Q: What does PBE+D3(BJ) give for orthorhombic Mo3S8V [Imm2]?
A: The cell length a is 3.146 Å, the lattice parameter b is 23.72 Å, the cell parameter along the c axis is 5.456 Å, the theoretical density is 4.855 g cm⁻³, the nearest-neighbor distance averaged over all atoms is 2.374 Å and the shortest S–neighbor distance in the first coordination shell is 2.338 Å.

Q: What does PBEsol give for LuSbO3 [R-3] (remark: doubtful)?
A: The orientationally averaged effective hole mass (harmonic average) is 3.310 m₀.

Q: What does PBE0@PBE give for trigonal AsGa2InP2 [P3m1] (under 6 GPa pressure)?
A: The calculated E_gap is 2.02 eV.

Q: What does LAK give for Ti3C2Ta [P63/mmc]?
A: The N(E) within ~0.4 eV of E_F is 0.571 states/eV per atom.

Task: estimate the rev-vdW-DF2 result for trigonal PtSe8Sn3 [P-3m1] (-1.6% equibiaxial strain in (0001)).
Answer: E_strained − E_unstrained 4.880 meV/atom and half-trace of the in-plane stress tensor (compression negative) -2.014 GPa

Q: What does GFN1-xTB (tight binding) give for In3P2As [C2221]?
A: The B_0 is 62 GPa.

Q: What does PBE+D3(BJ) give for orthorhombic Al3GaSr [Cccm] (remark: doubtful: it includes the strain energy of another functional's geometry)?
A: The energy relative to the I-4m2 ordering is -2.837 meV/atom.

Q: What does HSE06 give for SrFeCO2 [P4/mmm] (spins alternating (110) planes)?
A: The net spin moment is 0.00 μB/atom.

Q: What does PBE give for cubic AgCu2Ni [F-43m]?
A: The N(E) within ~0.2 eV of E_F is 0.463 states/eV per atom and the avg. Fermi velocity v_F is 5.720 10⁵ m/s.

Q: What does PBEsol give for monoclinic Au4Ni3 [Cm] (FM state)?
A: The ΔE_f is 0.08 eV/atom.

Task: estimate the PBEsol result for a sheet of NiFI (remark: doubtful).
Answer: WF 4.49 eV

Task: estimate the PBEsol result for cubic CoMoO6Sr2 [Fm-3m] (under 2 GPa pressure).
Answer: highest spin magnetic moment among all atomic sites 2.570 Bohr magnetons